DFT results

GGA-PBEsol gives Al4Ga2P3As3 in P-4m2 a bulk modulus of 79 GPa.
Stillinger-Weber (force field) predicts that ZnCd6S7 in R3m has a bulk modulus of 66 GPa.
PET-OMat-S (machine-learned potential) predicts that RhYP in P-62m has a bulk modulus of 132 GPa.
MACE-MPA-0+D3(BJ) (machine-learned potential) gives Sr3SSe2 in P-3m1 a bulk modulus of 48 GPa.
GGA-PBEsol gives ScYSi in I4/mmm a bulk modulus of 77 GPa.
PET-OMat-S (machine-learned potential) gives Al2Cu3Mo in P4/mmm a bulk modulus of 146 GPa.
GGA-PBEsol predicts that NaAuSrSe2 in P2/c has a bulk modulus of 34 GPa.
r²SCAN predicts that AlCu2BSe4 in I-4 has a bulk modulus of 83 GPa.
GFN1-xTB (tight binding) predicts that Al2Ga2InAs5 in I-4m2 has a bulk modulus of 61 GPa.
GGA-PBEsol gives SrB2C2 in I4/mcm a bulk modulus of 134 GPa.
HSE gives Sn2ZnZr in P4/mmm a bulk modulus of 86 GPa.
GGA-PBEsol predicts that SnPtYLi in F-43m has a bulk modulus of 105 GPa.
PET-MAD-S 1.6 (machine-learned potential) gives Be4CsP2As in P4/mmm a bulk modulus of 52 GPa.
GGA-PBEsol gives Zn3LaSi in I4mm a bulk modulus of 89 GPa.
HSE gives GaCoIr2 in P4/mmm (remark: not the ground state; doubtful) a bulk modulus of 252 GPa.
PET-OMat-S (machine-learned potential) predicts that RhRbF6 in R-3m has a bulk modulus of 15 GPa.
rVV10 gives Ge2Bi2STe4 in R3m a bulk modulus of 33 GPa.
GGA-PBEsol gives Pb4GeTe5 in Immm a bulk modulus of 46 GPa.
HSE gives ScInK2S4 in P-3m1 a bulk modulus of 51 GPa.
GGA-PBEsol gives GaAgBe2Se4 in I-42m a bulk modulus of 70 GPa.
GGA-PBEsol predicts that BAl4Sb5 in I-4 has a bulk modulus of 61 GPa.
GGA-PBEsol gives InAl4PSb4 in I-4 a bulk modulus of 57 GPa.
PET-OMAD-S (machine-learned potential) predicts that ScZrV2As2 in I4mm has a bulk modulus of 141 GPa.
GGA-PBEsol predicts that HgPb3STe3 in Amm2 has a bulk modulus of 33 GPa.